Computed values

PBEsol gives a free-standing 2D crystal of TaSeTe (#160) (2 layers thick) a calculated band gap of 0.00 eV.